Computed values

With DFT-PBEsol, we obtain for HfZr2Rh3 (P-3m1) a B0 of 183 GPa.
With DFT-r2SCAN, we obtain for O4VZn2 (Imma) a mean atomic volume of 10.5 Å^3/atom.
With DFT-r2SCAN, we obtain for the (133) facet of B4La2Rh5 (Fmmm) a workfunction of 3.58 eV.
Calculations on S8V5 (C2/m) with DFT-HSE06 yield a calculated direct band gap of 1.10 eV.